Simulation summary

At the GGA-PBE level, Zn2PbSb (zinc lead antimonide) (Pm, monoclinic) shows a mean distance from the Sb site to its 7 nearest neighbours of 3.051 Å.